First-principles data

crystal, system, theory, remark, tilt of the tails from the surface normal [degrees]
pristine Mo(110), "ordered monolayer of the amine C6H7N (R-NH2 → RNH2*, R = phenyl), 3.58 × 10¹⁴ molecules/cm², 1 per cell", rev-vdW-DF2, this kind of calculation missed its lab check; such tilts were far too large, 63
pristine Cu(111), "ordered monolayer of the amine C6H7N (R-NH2 → RNH2*, R = phenyl), 3.64 × 10¹⁴ molecules/cm², 1 per cell", rev-vdW-DF2, this kind of calculation missed its lab check; such tilts were far too large, 43